DFT results

Within r2SCAN+D3(BJ), CaZnO2 (P3121) (remark: without LO-TO splitting) is found to have a highest optical phonon frequency at Γ of 637 cm^-1.
Within DFT-PBEsol, cubic IrMoNbTi (F-43m, #216) is found to have a stiffness matrix element C44 of 94.42 GPa, a Poisson's ratio (Hill) of 0.298, a v_L (polycrystal) of 5.863 km/s, a transverse wave speed c_T in a polycrystalline solid of 3.146 km/s and an elastic Debye temperature θ_D of 420.5 K.
tetragonal Rb2ClBr (P4/mmm, #123) was studied in DFT-PBEsol (remark: without LO-TO splitting), where its highest optical phonon frequency at Γ equals 105 cm^-1.
Within rVV10, tetragonal SnTi2AsTe2 (P-4m2, #115) is found to have a lowest q = 0 optical phonon frequency ν_opt (minus sign if imaginary) of 67.74 cm^-1.
Within DFT-HSE06, Mn2PtSn (F-43m) (remark: not the ground state) is found to have a calculated band gap of 0.00 eV.
Within WC, Ca3AgAl3Sn2 (P-62m) is found to have a mean atomic volume of 22.9 Å^3/atom.
tetragonal CuYOTe (P4/nmm, #129) was studied in DFT-r2SCAN, where its calculated band gap equals 1.64 eV.
K2LaYO4 (P2/m) was studied in DFT-r2SCAN, where its calculated band gap equals 4.04 eV.